DFT results

Q: What does HSE06-D3(BJ)//r²SCAN+rVV10 give for the reaction O-SiMe3* + O3 → O-SiMe2(CH2-OOOH)* (oxidant's insertion; following O-H* + SiMe3(NMe2) → O-SiMe3* + HNMe2; the grafted Si is bonded to one O of the surface) on α-cristobalite SiO2(101) with 4.9 single silanols per nm² (1.63 nm² cell) (remark: not checked against measurements; a spin crossing wasn't calculated; one determinant describes ozone poorly)?
A: The barrier height referenced to the adsorbed state is 0.79 eV, the relative energy of the transition state (zero = separated reactants) is 0.54 eV, the reverse reaction barrier is 2.54 eV and the E_a,overall (largest energy increase from any state to a later one) is 0.79 eV.

Task: estimate the rev-vdW-DF2//r²SCAN+rVV10 result for the reaction I* + H* → HI(g) (recombinative desorption) at neighbouring atoms of two dimers in one row (Ge-I and Ge-H) on otherwise H-covered Si(001)-2×1 (2.36 nm² cell) (remark: r2SCAN+rVV10 missed its lab check on barriers; no saddle was found).
Answer: ΔE‡ 2.55 eV

Task: estimate the HSE06-D3(BJ)//r²SCAN+rVV10 with a CCSD(T) cluster correction result for the etch step (*Si)3Si• + CH3Cl(g) → (*Si)3SiCl + CH3(g) (the dangling bond taking Cl from CH3Cl) on F-terminated Si(111) with one F per top-layer Si atom (in-plane supercell area: 1.15 nm2) (remark: this method missed its lab check on barriers; semilocal DFT tends to lower or remove radicals' barriers).
Answer: E(TS) − E(adsorbed state) 0.51 eV, apparent activation barrier relative to the separated reactants 0.20 eV, reverse barrier height referenced to the adsorbed products 0.77 eV and overall activation energy with desorption included, taken as the largest climb from any state to a later one 0.51 eV